Simulation summary

Formula  Symmetry  Case  Method  Result  experiment
cubic MgO  Fm-3m  -2% [001] uniaxial strain  PBEsol on HSE06 bands + spin-orbit coupling  electron mobility at 300 K (mean over directions) 297.6 cm²/(V s); electron mobility at 300 K (along the stress) 295.6 cm²/(V s); electron mobility at 300 K (across the stress, on average) 298.6 cm²/(V s)  unstrained MgO (rocksalt, Fm-3m): electron mobility 10 cm²/(V s) (300 K, Hall mobility)
orthorhombic Cu2CdSnS2Se2  Fmm2  -  r²SCAN  lattice constant a 8.071 Å; lattice constant b 8.078 Å; lattice constant c 11.20 Å; density 5.280 g/cm³; mean distance to the nearest neighbour 2.387 Å  -